First-principles data

Task: estimate the HSE06 result for Fe3CoPtNi7 in Pmm2.
Answer: net moment 1.50 μB/atom

Task: estimate the r2SCAN result for TiMoTaO6 in P-31c (+3% [11-20] uniaxial strain, lateral dimensions fixed).
Answer: net moment 0.33 μB/atom

Task: estimate the r2SCAN result for FeCo3Pd in P-1 (ordering with P-1 symmetry, 75% of pairs unlike).
Answer: net moment 1.74 μB/atom

Q: What does r2SCAN give for Mg2CrTaN4 in P2/m (-0.75% uniaxial strain along [100])?
A: The net moment is 0.00 μB/atom.

Task: estimate the r2SCAN result for TiV3Sn2Ge2 in P3m1 (remark: doubtful).
Answer: net moment 0.02 μB/atom

Q: What does HSE06 give for Zr3Fe2Ni in I4/mmm?
A: The net moment is 0.40 μB/atom.

Q: What does r2SCAN give for Gd2Ni8GaGe in Immm?
A: The net moment is 1.18 μB/atom.

Task: estimate the r2SCAN result for MnNi6Zn in P4/mmm.
Answer: net moment 0.84 μB/atom